DFT results

Si-N bond breaking in silicon nitride (modeled by the cluster Si(OH)F2-NHSiH3) by an aqueous etchant of HF plus H3PO4 (explicit solvation by 3 extra waters, 1 molar etchant in preassociated form, associative channel) was studied in ωB97M-V/SMD//B3LYP-D4 (remark: this method missed its lab check; ωB97M-V's Si-N barriers are far below those from measured etch rates), where its ΔG‡ component at 25 °C from the electronic energy in vacuum equals -55.9 kJ/mol, its solvation contribution to the Gibbs free energy of activation (implicit solvent, 25 °C) equals 35.2 kJ/mol, its zero-point energy contribution to the Gibbs free energy of activation at 25 °C equals 5.9 kJ/mol, its thermal correction to ΔH‡ at 25 °C (ZPE not included) equals -0.7 kJ/mol and its entropy correction (-TΔS) to the Gibbs activation energy at 25 °C equals 55.4 kJ/mol.

Within ωB97M-V/SMD//B3LYP-D4, the aqueous cleavage of the Si-O bond of Si(OH)3-OGe(OH)3 (a cluster model of SiGe's oxide) by F⁻ with NH4⁺ (explicit solvation by 3 extra waters, 1 molar etchant in preassociated form, associative channel) (remark: this method missed its lab check) is found to have a ΔG‡ component at 25 °C from the electronic energy in vacuum of -34.5 kJ/mol, a solvation contribution to the Gibbs free energy of activation (implicit solvent, 25 °C) of 4.4 kJ/mol, a zero-point energy contribution to the Gibbs free energy of activation at 25 °C of 12.5 kJ/mol, a thermal correction to ΔH‡ at 25 °C (ZPE not included) of -3.0 kJ/mol and an entropy correction (-TΔS) to the Gibbs activation energy at 25 °C of 62.2 kJ/mol.

Within ωB97M-V/SMD//B3LYP-D4, the aqueous cleavage of the Si-O bond of Si(CH3)(OH)2-OSi(OH)3 (a cluster model of a low-k organosilicate) by OH⁻ with N(CH3)4⁺ (3 further explicit waters, etchant at 1 mol/L, its parts already together, associative path) (remark: this method missed its lab check) is found to have a ΔG‡ component at 25 °C from the electronic energy in vacuum of 59.2 kJ/mol, a solvation contribution to the Gibbs free energy of activation (implicit solvent, 25 °C) of 1.9 kJ/mol, a zero-point energy contribution to the Gibbs free energy of activation at 25 °C of 1.0 kJ/mol, a thermal correction to ΔH‡ at 25 °C (ZPE not included) of -1.8 kJ/mol and an entropy correction (-TΔS) to the Gibbs activation energy at 25 °C of 4.5 kJ/mol.

the aqueous cleavage of the Si-O bond of Si(OH)3-OC(O)CH3 (a cluster model of deposited SiO2) by acid hydrolysis with H3O⁺ (3 further explicit waters, etchant at 1 mol/L, associative path) was studied in ωB97M-V/SMD//B3LYP-D4 (remark: this method missed its lab check; probably too high, as the hydronium must stay beside the bond), where its ΔG‡ component at 25 °C from the electronic energy in vacuum equals -54.0 kJ/mol, its solvation contribution to the Gibbs free energy of activation (implicit solvent, 25 °C) equals 35.2 kJ/mol, its zero-point energy contribution to the Gibbs free energy of activation at 25 °C equals 17.7 kJ/mol, its thermal correction to ΔH‡ at 25 °C (ZPE not included) equals -6.4 kJ/mol and its entropy correction (-TΔS) to the Gibbs activation energy at 25 °C equals 67.3 kJ/mol.

Within ωB97M-V/SMD//B3LYP-D4, the aqueous cleavage of the Si-O bond of Si(C(CH3)3)(CH3)2-OSiH3 (a cluster model of a silylated oxide or low-k film) by water (3 further explicit waters, in pure water, direct path with no adduct) (remark: this method missed its lab check) is found to have a ΔG‡ component at 25 °C from the electronic energy in vacuum of 159.6 kJ/mol, a solvation contribution to the Gibbs free energy of activation (implicit solvent, 25 °C) of -51.9 kJ/mol, a zero-point energy contribution to the Gibbs free energy of activation at 25 °C of 4.2 kJ/mol, a thermal correction to ΔH‡ at 25 °C (ZPE not included) of -2.7 kJ/mol and an entropy correction (-TΔS) to the Gibbs activation energy at 25 °C of 50.3 kJ/mol.

Within ωB97M-V/SMD//B3LYP-D4, the aqueous cleavage of the Si-Si bond of SiH2(SiH3)-SiH3 (a cluster model of silicon) by HF (2 further explicit waters, etchant at 1 mol/L, associative path) (remark: this method missed its lab check) is found to have a ΔG‡ component at 25 °C from the electronic energy in vacuum of 145.3 kJ/mol, a solvation contribution to the Gibbs free energy of activation (implicit solvent, 25 °C) of -76.3 kJ/mol, a zero-point energy contribution to the Gibbs free energy of activation at 25 °C of 3.4 kJ/mol, a thermal correction to ΔH‡ at 25 °C (ZPE not included) of -0.5 kJ/mol and an entropy correction (-TΔS) to the Gibbs activation energy at 25 °C of 48.3 kJ/mol.

Within ωB97M-V/SMD//B3LYP-D4, aqueous HO2⁻ oxidation of the corner SiF-Si bond on an H-terminated Si10 cage representing Si(111) (stepwise oxidative pathway, 1 M etchant, 3 added explicit waters) (remark: this method missed its lab check) is found to have a ΔG‡ component at 25 °C from the electronic energy in vacuum of 39.7 kJ/mol, a solvation contribution to the Gibbs free energy of activation (implicit solvent, 25 °C) of 15.9 kJ/mol, a zero-point energy contribution to the Gibbs free energy of activation at 25 °C of -3.0 kJ/mol, a thermal correction to ΔH‡ at 25 °C (ZPE not included) of -0.5 kJ/mol and an entropy correction (-TΔS) to the Gibbs activation energy at 25 °C of -0.1 kJ/mol.

Within ωB97M-V/SMD//B3LYP-D4, the wet-etch step in which aqueous OH⁻ and N(CH3)4⁺ together break the Ge-Si bond of the SiGe model GeH(SiH3)2-SiH3 (adduct-free direct pathway, 1 M etchant as a preformed complex, 3 added explicit waters) (remark: this method missed its lab check; ωB97M-V's barriers for Ge and SiGe are far above those from measured etch rates) is found to have a ΔG‡ component at 25 °C from the electronic energy in vacuum of 35.1 kJ/mol, a solvation contribution to the Gibbs free energy of activation (implicit solvent, 25 °C) of 34.3 kJ/mol, a zero-point energy contribution to the Gibbs free energy of activation at 25 °C of -5.1 kJ/mol, a thermal correction to ΔH‡ at 25 °C (ZPE not included) of 0.3 kJ/mol and an entropy correction (-TΔS) to the Gibbs activation energy at 25 °C of 54.7 kJ/mol.

Ta-O cleavage by aqueous HO2⁻ (O-O bond preserved) in a TaO(OH)2-OTaO(OH)2 cluster representing Ta2O5 (pathway with the entering group first bound to the metal, at 1 M etchant with 3 more explicit waters) was studied in ωB97M-V/SMD//B3LYP-D4 (remark: this method missed its lab check; the metal has fewer neighbors than in many solids, so may react far more easily than its film; the metal may hold too few waters; ωB97M-V's barriers on metals are below measured ones; forms with a further bridge, which can be much lower, were left out), where its ΔG‡ component at 25 °C from the electronic energy in vacuum equals 71.4 kJ/mol, its solvation contribution to the Gibbs free energy of activation (implicit solvent, 25 °C) equals 5.8 kJ/mol, its thermal correction to ΔH‡ at 25 °C (ZPE not included) equals -3.6 kJ/mol and its entropy correction (-TΔS) to the Gibbs activation energy at 25 °C equals 5.9 kJ/mol.

Within ωB97M-V/SMD//B3LYP-D4, the reaction in which HBr cleaves the Ti–N bond of Ti(OH)3-NHTi(OH)3, a model fragment of an oxidised titanium nitride surface, in an aqueous medium (3 additional explicit water molecules, 1 M preassociated etchant, incoming ligand binds to the metal first) (remark: this method missed its lab check; rough, as its top isn't a saddle; the metal has fewer neighbors than in many solids, so may react far more easily than its film; the metal may hold too few waters; ωB97M-V's barriers on metals are below measured ones; forms with a further bridge, which can be much lower, were left out) is found to have a ΔG‡ component at 25 °C from the electronic energy in vacuum of 46.7 kJ/mol, a solvation contribution to the Gibbs free energy of activation (implicit solvent, 25 °C) of -4.1 kJ/mol, a zero-point energy contribution to the Gibbs free energy of activation at 25 °C of -8.8 kJ/mol, a thermal correction to ΔH‡ at 25 °C (ZPE not included) of 0.8 kJ/mol and an entropy correction (-TΔS) to the Gibbs activation energy at 25 °C of -2.0 kJ/mol.

the combined attack of HF and H3O⁺ on an In(OH)2(H2O)-NHIn(OH)2(H2O) cluster representing InN with In–N bond rupture in aqueous medium (3 additional explicit water molecules, 1 M preassociated etchant, incoming ligand binds to the metal first) was studied in ωB97M-V/SMD//B3LYP-D4 (remark: this method missed its lab check; the metal has fewer neighbors than in many solids, so may react far more easily than its film; the metal may hold too few waters; ωB97M-V's barriers on metals are below measured ones; forms with a further bridge, which can be much lower, were left out), where its ΔG‡ component at 25 °C from the electronic energy in vacuum equals 67.3 kJ/mol, its solvation contribution to the Gibbs free energy of activation (implicit solvent, 25 °C) equals 3.0 kJ/mol, its zero-point energy contribution to the Gibbs free energy of activation at 25 °C equals 2.0 kJ/mol, its thermal correction to ΔH‡ at 25 °C (ZPE not included) equals -6.3 kJ/mol and its entropy correction (-TΔS) to the Gibbs activation energy at 25 °C equals 12.9 kJ/mol.

the Ti–O bond-breaking reaction with two HF in aqueous etching of TiO2, modeled by the Ti(OH)3-OTi(OH)3 cluster (3 additional explicit water molecules, 1 M preassociated etchant, incoming ligand binds to the metal first) was studied in ωB97M-V/SMD//B3LYP-D4 (remark: this method missed its lab check; the metal has fewer neighbors than in many solids, so may react far more easily than its film; the metal may hold too few waters; ωB97M-V's barriers on metals are below measured ones; forms with a further bridge, which can be much lower, were left out), where its ΔG‡ component at 25 °C from the electronic energy in vacuum equals 50.9 kJ/mol, its solvation contribution to the Gibbs free energy of activation (implicit solvent, 25 °C) equals -16.6 kJ/mol, its zero-point energy contribution to the Gibbs free energy of activation at 25 °C equals 7.7 kJ/mol, its thermal correction to ΔH‡ at 25 °C (ZPE not included) equals -4.8 kJ/mol and its entropy correction (-TΔS) to the Gibbs activation energy at 25 °C equals 9.2 kJ/mol.

Within ωB97M-V/SMD//B3LYP-D4, hydrolysis of the Sn–O bond in the SnO2 cluster model Sn(OH)3-OSn(OH)3 by H2O in aqueous solution (+6 explicit H2O, pure H2O, hydrolysis) (remark: this method missed its lab check; a structure keeps a stray imaginary mode; the metal has fewer neighbors than in many solids, so may react far more easily than its film; the metal may hold too few waters; ωB97M-V's barriers on metals are below measured ones; forms with a further bridge, which can be much lower, were left out) is found to have a ΔG‡ component at 25 °C from the electronic energy in vacuum of 51.1 kJ/mol, a solvation contribution to the Gibbs free energy of activation (implicit solvent, 25 °C) of -0.6 kJ/mol, a zero-point energy contribution to the Gibbs free energy of activation at 25 °C of 2.8 kJ/mol, a thermal correction to ΔH‡ at 25 °C (ZPE not included) of -2.6 kJ/mol and an entropy correction (-TΔS) to the Gibbs activation energy at 25 °C of 6.1 kJ/mol.

Within ωB97M-V/SMD//B3LYP-D4, the aqueous cleavage of the Si-O bond of SiF3-OSiH3 (a cluster model of SiO2) by H3PO4 (2 further explicit waters, etchant at 1 mol/L, associative path) (remark: this method missed its lab check) is found to have a ΔG‡ component at 25 °C from the electronic energy in vacuum of -26.3 kJ/mol, a solvation contribution to the Gibbs free energy of activation (implicit solvent, 25 °C) of 16.0 kJ/mol, a zero-point energy contribution to the Gibbs free energy of activation at 25 °C of 4.7 kJ/mol, a thermal correction to ΔH‡ at 25 °C (ZPE not included) of -1.9 kJ/mol and an entropy correction (-TΔS) to the Gibbs activation energy at 25 °C of 56.5 kJ/mol.

the aqueous-phase hydrolysis of the Si-O linkage by H3O⁺ in the Si(CH3)(OH)2-OSiH3 cluster representing a low-κ organosilicate dielectric (associative pathway, 6 additional explicit waters, etchant concentration 1 mol/L) was studied in ωB97M-V/SMD//B3LYP-D4 (remark: this method missed its lab check; probably too high, as the hydronium must stay beside the bond), where its ΔG‡ component at 25 °C from the electronic energy in vacuum equals -29.4 kJ/mol, its solvation contribution to the Gibbs free energy of activation (implicit solvent, 25 °C) equals 45.8 kJ/mol, its zero-point energy contribution to the Gibbs free energy of activation at 25 °C equals 6.6 kJ/mol, its thermal correction to ΔH‡ at 25 °C (ZPE not included) equals -0.1 kJ/mol and its entropy correction (-TΔS) to the Gibbs activation energy at 25 °C equals 51.8 kJ/mol.

Within ωB97M-V/SMD//B3LYP-D4, aqueous Hf-O scission with HF as the etching species (Hf(OH)F2-OHf(OH)3 cluster for HfO2) (pathway with the entering group first bound to the metal, at 1 M etchant with 3 more explicit waters) (remark: this method missed its lab check; the metal has fewer neighbors than in many solids, so may react far more easily than its film; the metal may hold too few waters; ωB97M-V's barriers on metals are below measured ones; forms with a further bridge, which can be much lower, were left out) is found to have a ΔG‡ component at 25 °C from the electronic energy in vacuum of 58.9 kJ/mol, a solvation contribution to the Gibbs free energy of activation (implicit solvent, 25 °C) of 7.8 kJ/mol, a zero-point energy contribution to the Gibbs free energy of activation at 25 °C of -3.0 kJ/mol, a thermal correction to ΔH‡ at 25 °C (ZPE not included) of 0.1 kJ/mol and an entropy correction (-TΔS) to the Gibbs activation energy at 25 °C of -0.5 kJ/mol.

Within ωB97M-V/SMD//B3LYP-D4, the aqueous cleavage of the Cd-Se bond of Cd(OH)(H2O)2-SeH (a cluster model of CdSe) by HF (3 further explicit waters, etchant at 1 mol/L, a path on which the metal first binds the new group) (remark: this method missed its lab check; the metal has fewer neighbors than in many solids, so may react far more easily than its film; the metal may hold too few waters; ωB97M-V's barriers on metals are below measured ones) is found to have a ΔG‡ component at 25 °C from the electronic energy in vacuum of 81.0 kJ/mol, a solvation contribution to the Gibbs free energy of activation (implicit solvent, 25 °C) of -22.4 kJ/mol, a zero-point energy contribution to the Gibbs free energy of activation at 25 °C of -1.1 kJ/mol, a thermal correction to ΔH‡ at 25 °C (ZPE not included) of -2.0 kJ/mol and an entropy correction (-TΔS) to the Gibbs activation energy at 25 °C of 4.9 kJ/mol.

the wet-chemical oxidation of silicon by an aqueous HF/H2O2 mixture as modeled at the Si-Si bond of the SiF3-SiH3 cluster (1 mol dm⁻³ preassociated etchant, 3 further water molecules treated explicitly, oxidation in more than one elementary step) was studied in ωB97M-V/SMD//B3LYP-D4 (remark: this method missed its lab check), where its ΔG‡ component at 25 °C from the electronic energy in vacuum equals 26.3 kJ/mol, its solvation contribution to the Gibbs free energy of activation (implicit solvent, 25 °C) equals -11.9 kJ/mol, its zero-point energy contribution to the Gibbs free energy of activation at 25 °C equals -1.4 kJ/mol, its thermal correction to ΔH‡ at 25 °C (ZPE not included) equals 0.1 kJ/mol and its entropy correction (-TΔS) to the Gibbs activation energy at 25 °C equals 52.3 kJ/mol.

the aqueous cleavage of the Si-N bond of Si(CH3)2(NH2)-NHSiH3 (a cluster model of SiCN) by water (helped by NH3) (3 further explicit waters, etchant at 1 mol/L, associative path) was studied in ωB97M-V/SMD//B3LYP-D4 (remark: this method missed its lab check; ωB97M-V's Si-N barriers are far below those from measured etch rates), where its ΔG‡ component at 25 °C from the electronic energy in vacuum equals 138.9 kJ/mol, its solvation contribution to the Gibbs free energy of activation (implicit solvent, 25 °C) equals -111.5 kJ/mol, its zero-point energy contribution to the Gibbs free energy of activation at 25 °C equals 7.2 kJ/mol, its thermal correction to ΔH‡ at 25 °C (ZPE not included) equals -1.0 kJ/mol and its entropy correction (-TΔS) to the Gibbs activation energy at 25 °C equals 54.3 kJ/mol.

Within ωB97M-V/SMD//B3LYP-D4, silicon–carbon bond rupture by OH⁻ together with N(CH3)4⁺ in water for the Si(OH)2F–CH3 cluster representing a low-k organosilicate (explicit solvation by 3 extra waters, 1 molar etchant in preassociated form, associative channel) (remark: this method missed its lab check; B3LYP-D4 and ωB97M-V disagree, so the saddle may be misplaced) is found to have a ΔG‡ component at 25 °C from the electronic energy in vacuum of 146.7 kJ/mol, a solvation contribution to the Gibbs free energy of activation (implicit solvent, 25 °C) of -7.4 kJ/mol, a zero-point energy contribution to the Gibbs free energy of activation at 25 °C of -12.0 kJ/mol, a thermal correction to ΔH‡ at 25 °C (ZPE not included) of -1.8 kJ/mol and an entropy correction (-TΔS) to the Gibbs activation energy at 25 °C of 4.4 kJ/mol.

Within ωB97M-V/SMD//B3LYP-D4, the rupture of the Si–N linkage of Si(NHSiH3)2(NH2)–NH2 (a molecular model of silicon nitride) by HF and H3O⁺ acting together in water (explicit solvation by 3 extra waters, 1 molar etchant in preassociated form, associative channel) (remark: this method missed its lab check; rough, as its top isn't a saddle; ωB97M-V's Si-N barriers are far below those from measured etch rates) is found to have a ΔG‡ component at 25 °C from the electronic energy in vacuum of 10.8 kJ/mol, a solvation contribution to the Gibbs free energy of activation (implicit solvent, 25 °C) of 46.3 kJ/mol, a zero-point energy contribution to the Gibbs free energy of activation at 25 °C of -15.2 kJ/mol, a thermal correction to ΔH‡ at 25 °C (ZPE not included) of 4.1 kJ/mol and an entropy correction (-TΔS) to the Gibbs activation energy at 25 °C of -11.6 kJ/mol.

water attack facilitated by H3PO4(aq) on the SiN_x model cluster Si(NH2)F2-N(SiH3)2 with rupture of the Si–N bond (associative pathway, 3 additional explicit waters, etchant concentration 1 mol/L) was studied in ωB97M-V/SMD//B3LYP-D4 (remark: this method missed its lab check; probably overstates the barrier, as another protonated group would leave first; another of the molecules may react from a side branch more easily; ωB97M-V's Si-N barriers are far below those from measured etch rates), where its ΔG‡ component at 25 °C from the electronic energy in vacuum equals 4.7 kJ/mol, its solvation contribution to the Gibbs free energy of activation (implicit solvent, 25 °C) equals 59.0 kJ/mol, its zero-point energy contribution to the Gibbs free energy of activation at 25 °C equals -12.2 kJ/mol, its thermal correction to ΔH‡ at 25 °C (ZPE not included) equals -0.8 kJ/mol and its entropy correction (-TΔS) to the Gibbs activation energy at 25 °C equals 0.2 kJ/mol.

the aqueous cleavage of the Si-As bond of SiH2(OH)-AsH2 (a cluster model of arsenic-doped silicon) by HF with H3O⁺ (explicit solvation by 3 extra waters, 1 molar etchant in preassociated form, associative channel) was studied in ωB97M-V/SMD//B3LYP-D4 (remark: this method missed its lab check), where its ΔG‡ component at 25 °C from the electronic energy in vacuum equals -16.6 kJ/mol, its solvation contribution to the Gibbs free energy of activation (implicit solvent, 25 °C) equals 9.9 kJ/mol, its zero-point energy contribution to the Gibbs free energy of activation at 25 °C equals 7.1 kJ/mol, its thermal correction to ΔH‡ at 25 °C (ZPE not included) equals -0.4 kJ/mol and its entropy correction (-TΔS) to the Gibbs activation energy at 25 °C equals 53.0 kJ/mol.

Within ωB97M-V/SMD//B3LYP-D4, the aqueous cleavage of the Si-Si bond of SiF3-SiH2PH2 (a cluster model of phosphorus-doped silicon) by HF (3 further explicit waters, etchant at 1 mol/L, associative path) (remark: this method missed its lab check) is found to have a ΔG‡ component at 25 °C from the electronic energy in vacuum of 189.7 kJ/mol, a solvation contribution to the Gibbs free energy of activation (implicit solvent, 25 °C) of -148.3 kJ/mol, a zero-point energy contribution to the Gibbs free energy of activation at 25 °C of 7.3 kJ/mol, a thermal correction to ΔH‡ at 25 °C (ZPE not included) of -3.3 kJ/mol and an entropy correction (-TΔS) to the Gibbs activation energy at 25 °C of 59.5 kJ/mol.